Computed values

- KMnP3O9 [P-6c2]: r²SCAN largest single-site spin moment (m_max) 4.610 μB
- Al2SbAs [P-4m2]: SevenNet-l3i5 (machine-learned potential) lowest optical-branch frequency at the BZ center (negative for an imaginary mode) 82.96 cm-1